Computed values

DFT-PBE gives the (10-10) surface of NiAs-type IrSn (P63/mmc) (6.9 Å film) a WF of 4.4 eV.
DFT-PBEsol gives TiTa₂W₃(100) (P2/m, monoclinic) (thickness t = 5.6 Å) a WF of 3.9 eV.
PET-OMAD-S (machine-learned potential) predicts that SnSi₂Ge₃ (I-4m2, tetragonal) has a C44 of 37.00 GPa, a Poisson's ratio ν_H in the Hill approximation of 0.289, an empirical Vickers hardness estimate of 4.742 GPa, a polycrystalline longitudinal sound velocity of 4.780 km s⁻¹, a polycrystalline shear wave velocity of 2.602 km s⁻¹ and a Debye temperature derived from elastic moduli of 302.0 K.
DFT-HSE06 gives ordered Ga₀.₂₅Al₀.₇₅As₀.₅Sb₀.₅ (Pm, monoclinic) a theoretical electronic band gap of 1.1 eV.
DFT-PBEsol predicts that Ga₄Al₂Sb₂PN₃ (Pm, monoclinic) has a V/N of 18 Å³ per atom.
DFT (LDA) predicts that a 2D sheet of WSeTe (P-3m1, trigonal) (2 ML) has an ionisation energy of 4.4 eV.
PET-OMat-S (machine-learned potential) gives LiPd(11-20) (P-6m2, hexagonal) (thickness t = 6.9 Å) a surface energy of 1.1 J m-2.
DFT-PBE predicts that ordered Li₀.₅Na₀.₅AgO (C2/c, monoclinic) has a ΔE_f of -0.8 eV atom⁻¹.
DFT-PBEsol predicts that a (101)-oriented film of Th₂Al (approximately 11 Å thick, with Sc on the outermost Th sites) has a DOS within ~0.2 eV of E_F of 1.217 states/eV per atom.
DFT-PBEsol gives a V_Mg[0] center in MgCdHgSe₃ (P3m1, trigonal) (supercell of 24 atoms) (remark: doubtful: the moment doesn't fit the electron count, so bands are partly filled on this k-mesh) a total spin magnetic moment of the cell of 0.754 Bohr magnetons and a highest spin magnetic moment among all atomic sites of 0.072 Bohr magnetons.
AM05 gives columbium(110) (Im-3m, cubic) (thickness t = 11.7 Å) (remark: doubtful: it includes the strain energy of another functional's geometry) a surface energy of 2.3 J m-2. In the lab, Nb (Im-3m) shows a mean surface energy of 2.1 J/m² (high temperature, near melting point).
DFT-PBE gives Fe (Fm-3m) (remark: doubtful) a DOS within ~0.4 eV of E_F of 1.751 states/eV per atom.
DFT-PBEsol gives a P_Si center (site 4 of 6) in ordered Si₀.₅Ge₀.₅ (P3m1, trigonal) (site fraction 1/18) a theoretical E_gap (HOMO-LUMO) of 0.000 eV.
DFT-PBEsol gives Rh2CoNiAl4 (P4/mmm) a theoretical electronic band gap of 0.0 eV.
DFT-PBEsol predicts that HfSnS4 (Imma) has a cell parameter a of 7.212 angstrom, a cell length b of 7.298 angstrom and a unit-cell parameter c of 10.39 angstrom.
BLYP predicts that the (100) surface of FeCoNi (I4mm) (6.1 Å film) has a net magnetization of 1.7 Bohr magnetons per atom.